DFT results

ThTe2 [P-3m1] | r2SCAN+D4 | exfoliation energy 12.2 meV Å⁻²